{"formula": "orthorhombic Ca2AgGe2Si", "sg": "Fmmm, No. 69", "xc": "r²SCAN", "Bader volume averaged over Ca sites [Å^3]": 14.6, "Bader volume averaged over Ag sites [Å^3]": 25.9, "Bader volume averaged over Ge sites [Å^3]": 26.9, "Bader volume averaged over Si sites [Å^3]": 24.8}
{"formula": "monoclinic Sn2OF2", "sg": "C2/m, No. 12", "xc": "GW (G0W0 from r2SCAN)", "theoretical energy gap [eV]": 4.04}
{"formula": "Bi2MgPtO6", "sg": "P21/c", "xc": "r²SCAN", "E_hull [meV atom⁻¹]": 20, "E_coh per atom [eV/atom]": 4.34, "ρ_calc [g/cm3]": 9.68, "ΔHf (incl. SOC) [eV/atom]": -1.357}
{"formula": "trigonal PtAu6Zn10", "sg": "P-31m, No. 162", "xc": "r²SCAN", "Bader volume averaged over Pt sites [Å^3]": 21.0, "Bader volume averaged over Au sites [Å^3]": 20.8, "Bader volume averaged over Zn sites [Å^3]": 12.2}
{"formula": "hexagonal TiPtGa", "sg": "P63/mmc, No. 194", "xc": "r²SCAN", "theoretical energy gap [eV]": 0.00}
{"formula": "trigonal TlSrYCl6", "sg": "P-31c, No. 163", "xc": "r2SCAN+rVV10", "V/N [Å3/atom]": 32.5}
{"formula": "tetragonal calcium hafnate (CaHfO3)", "sg": "P4/mbm, No. 127", "xc": "r²SCAN", "electron DOS effective mass [m_e]": 1.0, "conduction band effective density of states Nc at room temperature [per cm³]": 2.7e+19, "ΔE to next CB [eV]": 0.00, "hole effective mass mp* [m_e]": 1.1, "mh* (DOS) [m_e]": 2.6, "300 K effective density of valence-band states NV [per cm³]": 1.1e+20}
{"formula": "monoclinic Ir(SO4)2", "sg": "C2/m, No. 12", "xc": "HSE", "theoretical lowest direct bandgap [eV]": 1.53}
{"formula": "Ta6FeGa2", "sg": "P-62m", "xc": "r2SCAN + SOC", "mL(Fe) with spins along the c direction [μB]": 0.033, "orbital contribution to the Fe magnetic moment with spins oriented along the a axis [μB]": 0.037}
{"formula": "tetragonal ScAu8Zn4", "sg": "I4/mmm, No. 139", "xc": "r²SCAN", "absolute value of eQV_zz/h at the zinc nucleus [MHz]": 8.06, "position of the highest-frequency peak in the zinc NQR spectrum [MHz]": 2.33}
{"formula": "hexagonal La3RhIn5", "sg": "P-62m, No. 189", "xc": "r²SCAN", "La 5d contribution to N(EF) in states per eV per La atom": 0.54, "La 4f contribution to N(EF) in states per eV per La atom": 0.055, "Rh 4d contribution to N(EF) in states per eV per Rh atom": 0.39, "In 5s contribution to N(EF) in states per eV per In atom": 0.031, "In 5p contribution to N(EF) in states per eV per In atom": 0.33}
{"formula": "MnAl2I6Br2", "sg": "C2/m", "xc": "r2SCAN+U+rVV10", "maximum spin moment within an atomic sphere [μB]": 4.62}